Calculated properties

Fe3Ga2Si3 (P-1) by r2SCAN meta-GGA → valence-band separation Ev1 − Ev2 within the VBM spin channel 0.31 eV
C9H9Cl3 (P-1) by r²SCAN+rVV10 → formation energy relative to the convex hull 119 meV/atom, E_coh 4.65 eV/atom, density 1.68 g/cm^3
Ru2Sc2Zr3 (C2/m) by r2SCAN meta-GGA → volume 20.8 Å³/atom
F6FrRh (R-3) by r²SCAN shifted to the HSE06 gap → static refractive index n(0) 1.73, high-frequency dielectric constant 2.98, refractive index at 589 nm 1.74, birefringence in the long-wavelength limit 0.005, Δn at 589 nm 0.085, energy at which direct absorption first reaches 1 per micrometre 2.07 eV
F6KNaSn (Pna21) by r2SCAN meta-GGA → average Bader volume per K atom 19.4 Å^3, average Bader volume per Na atom 8.2 Å^3, average Bader volume per Sn atom 9.3 Å^3, average Bader volume per F atom 16.9 Å^3
CrB-type CoTh by r2SCAN meta-GGA → absorption cross section per unit volume of a small sphere in water from 400 to 700 nm 11 μm²/μm³, absorption cross section per unit volume of a small sphere in water from 700 to 1350 nm 3.6 μm²/μm³
Th2Au3Zn (Imm2) by r2SCAN meta-GGA → Th 6d contribution to N(EF) in states per eV per Th atom 0.91, Th 5f contribution to N(EF) in states per eV per Th atom 0.30, Au 5d contribution to N(EF) in states per eV per Au atom 0.071, Zn 3d contribution to N(EF) in states per eV per Zn atom 0.009
BaTa5O8 (P4/m) by r2SCAN meta-GGA → elastic stiffness C11 299 GPa, elastic stiffness C12 162 GPa, elastic stiffness C13 80.9 GPa, elastic stiffness C33 575 GPa, elastic stiffness C44 93.3 GPa, elastic stiffness C66 67.7 GPa
CsF3O2W (Imma) by r2SCAN meta-GGA → elastic stiffness C11 58.1 GPa, elastic stiffness C12 14.2 GPa, elastic stiffness C13 17.7 GPa, elastic stiffness C22 40.0 GPa, elastic stiffness C23 9.4 GPa, elastic stiffness C33 34.4 GPa
InGeF5 (C2/m) by r²SCAN+rVV10 → average Bader volume per In atom 11.0 Å^3, average Bader volume per Ge atom 15.8 Å^3, average Bader volume per F atom 15.8 Å^3
BaCu2EuF2S2 (P4mm) by r2SCAN meta-GGA → formation energy relative to the convex hull 47 meV/atom, E_coh 4.72 eV/atom, density 6.10 g/cm^3
C10H9ClO2 (P-1) by r²SCAN+rVV10 → band gap pressure coefficient -112 meV/GPa, calculated change in band gap per unit volumetric strain 1.39 eV, calculated dE_g^dir/d ln V 1.04 eV, modulus of hydrostatic compression 12.4 GPa